When Li2RuO3 (space group C2/c) (C2 order with 56% unlike pairs) is calculated with SOGGA11 (remark: doubtful: it includes the strain energy of another functional's geometry), the relative energy vs. Immm ordering is 2.015 meV atom⁻¹.